r2SCAN predicts that a (111) slab of LiTiGa6 (P4/mmm, tetragonal) has an electron work function of 4.13 eV.

r²SCAN+rVV10 gives K2PbBe2F8 (R-3m, rhombohedral) a D_calc of 4.49 g/cm^3, a formation energy ΔEcp relative to the most competing phases of -13 meV/atom and a cohesive energy of the solid of 4.78 eV atom⁻¹. Measurements on it find a density of 4.29 g/cm³ (palmierite type, X-ray diffraction).